Calculated properties

[DFT (PBEsol)] 2H-SiC (P63mc), (11-20) surface, 4.6 Å film, hydrogen-capped: distance between the slab's top and bottom atomic planes, not counting H = 3.045 angstrom, shortest distance between non-H atoms = 1.871 angstrom
[DFT (r2SCAN)] SiGe (Iba2), (100) surface, 13.5 Å film, hydrogen-capped: distance between the slab's top and bottom atomic planes, not counting H = 11.36 angstrom, shortest distance between non-H atoms = 2.351 angstrom
[DFT (PBEsol)] hexagonal-diamond Ge (P63/mmc), (10-10) surface, 13.8 Å film, hydrogen-capped: distance between the slab's top and bottom atomic planes, not counting H = 11.43 angstrom, shortest distance between non-H atoms = 2.440 angstrom
[DFT (PBE)] GeSi5(100) surface (I-4m2, tetragonal), 5.9 Å film, hydrogen-capped: distance between the slab's top and bottom atomic planes, not counting H = 3.905 angstrom, shortest distance between non-H atoms = 2.358 angstrom
[DFT-LDA] hexagonal diamond Si(11-20) surface (P6_3/mmc, hexagonal), 11.4 Å film, hydrogen-capped: distance between the slab's top and bottom atomic planes, not counting H = 9.484 angstrom, shortest distance between non-H atoms = 2.332 angstrom
[DFT (r2SCAN)] SnGe3(10-10) surface (P-3m1, trigonal), 3.6 Å film, hydrogen-capped: distance between the slab's top and bottom atomic planes, not counting H = 2.275 angstrom, shortest distance between non-H atoms = 2.424 angstrom
[DFT (r2SCAN)] SnSi3(11-20) surface (P3m1, trigonal), 4.0 Å film, hydrogen-capped: distance between the slab's top and bottom atomic planes, not counting H = 2.130 angstrom, shortest distance between non-H atoms = 2.343 angstrom
[DFT (PBE)] Sn2GeSi(001) surface (C2/m, monoclinic), 15.0 Å film, hydrogen-capped: distance between the slab's top and bottom atomic planes, not counting H = 13.11 angstrom, shortest distance between non-H atoms = 2.457 angstrom
[DFT (PBEsol)] GeSi3(11-20) surface (P3m1, trigonal), 7.7 Å film, hydrogen-capped: distance between the slab's top and bottom atomic planes, not counting H = 5.818 angstrom, shortest distance between non-H atoms = 2.344 angstrom
[DFT (PBEsol)] SnSi2Ge3 (P3m1), (11-20) surface, 6.1 Å film, hydrogen-capped: distance between the slab's top and bottom atomic planes, not counting H = 4.246 angstrom, shortest distance between non-H atoms = 2.343 angstrom
[DFT-LDA] SnGe(10-10) surface (P6_3mc, hexagonal), 7.4 Å film, hydrogen-capped: distance between the slab's top and bottom atomic planes, not counting H = 4.846 angstrom, shortest distance between non-H atoms = 2.597 angstrom
[DFT (PBE)] SnSiGe2(11-20) surface (R3m, rhombohedral), 4.2 Å film, hydrogen-capped: distance between the slab's top and bottom atomic planes, not counting H = 2.172 angstrom, shortest distance between non-H atoms = 2.411 angstrom
[DFT (PBE)] SnSi(100) surface (Pmma, orthorhombic), 8.6 Å film, hydrogen-capped: distance between the slab's top and bottom atomic planes, not counting H = 6.722 angstrom, shortest distance between non-H atoms = 2.367 angstrom